First-principles data

| crystal | space group | system | functional | calculated smallest direct gap [eV] |
|---|---|---|---|---|
| tungsten(IV) selenide | - | two-dimensional (2D) nanosheet | HSEsol | 1.983 |
| ordered Sn₀.₂₅Ge₀.₇₅Se | Pm, #6 | -1.5% uniaxial strain along [010] | GW (G0W0 from PBE) | 1.118 |